First-principles data

- AlN(10-10) surface with each top-layer Al capped by one NH2 and each top-layer N by one H, band of the wag of NH2 bonded to Al (mixed with the rock of NH2 bonded to Al; the higher in wavenumber of 2 such; 3 modes per cell) at the reacting site after the step N-H* + MoO2Cl2 → N-MoO2Cl* + HCl, supercell cross-section 0.9 nm²: r2SCAN+rVV10 (remark: the product may have lower forms) contribution of the assigned motion to the band 46 %